DFT results

compound  system  theory  remark  ¹⁷O NMR quadrupolar coupling parameter C_Q [MHz]
InGaZnO4 in the amorphous phase  O atom (bonded to 2 In and 2 Zn; 2.77 Å from the defect) at interstitial H (charge -1; as H on metal; nearest metals Zn at 1.6 Å, Ga at 1.9 Å, Zn at 2.7 Å, Zn at 3.0 Å and Zn at 3.6 Å)  HSE06 on r2SCAN geometries  such values missed their lab check; a learned potential made the glass; usually not the lowest form at this charge  -2.64